DFT results

B2 CoGa (Pm-3m) | WC | density of states within about 0.2 eV of the Fermi level 0.630 states/eV per atom | mean Fermi velocity 2.505 10⁵ m/s
Hf1 Mo1 N3 Ru1 (No. 107) | PBE+SOC | density of states within about 0.2 eV of the Fermi level 0.734 states/eV per atom